DFT results

Compound & Method & Remark & CBM effective mass [m₀] \\
\hline
β-zinc pyrovanadate & GGA-PBE & doubtful & 1.38 \\